## free-standing TiO₂(110) thin film (rutile, P42/mnm, 6 cation layers), (2×1) slab cell, clean, 1 Ba-for-Ti substitution and 1 V_O per 38 Å² surface unit cell, dopants at the slab centre
r²SCAN+rVV10 results
remark: not checked against measurements
average effective coordination number of Ba: 10.2
mean Ba–ligand bond length: 2.823 angstrom
average Bader effective charge of Ba: 1.62 e
smallest separation between barium and a vacant oxygen site: 0.36 angstrom
average change in the vectors between bonded atoms far from any dopant: 0.04 angstrom